{"formula": "monoclinic hafnia", "sg": "P2_1/c", "case": "complex of a Sc-for-Hf substitution and a Ti-for-Hf substitution, charge 0, spin 1/2, about C1 symmetry, nucleus: O with 3 Hf at 2.03 to 2.16 Å, 2.85 Å from the atom with the most spin", "xc": "PBEsol on HSE06 geometries", "remark": "a lower, rearranged state exists", "¹⁷O Fermi contact term [MHz]": -3.25, "anisotropic ¹⁷O hyperfine coupling constant b (A∥ = a + 2b) [MHz]": -8.72, "e²qQ/h for ¹⁷O [MHz]": -0.96, "Voronoi spin population of the atom [electrons]": 0.055}
{"formula": "theta-aluminum oxide", "case": "complex of a Ga-for-Al substitution and a Mg-for-Al substitution, charge +1, spin 1, on the Al site with 4 O at a mean 1.77 Å and the Al site with 6 O at a mean 1.93 Å, about C1 symmetry, nucleus: O with 3 Al at 1.77 to 1.87 Å, 5.03 Å from the atom with the most spin", "xc": "r2SCAN on HSE06 geometries", "remark": "in a test radical the isotropic part was over 25% off the all-electron value", "¹⁷O Fermi contact term [MHz]": -6.76, "anisotropic ¹⁷O hyperfine coupling constant b (A∥ = a + 2b) [MHz]": -6.50}